Calculated properties

| compound | symmetry | theory | formation energy per atom [eV per atom] |
|---|---|---|---|
| NaCaYH6 | P-6 | r2SCAN | -0.62 |